First-principles data

* Bi5Sb3S12 (Pm): rev-vdW-DF2 ΔH_mix relative to Sb2S3 (Pnma) and Bi2S3 (Pnma) 3.701 meV/atom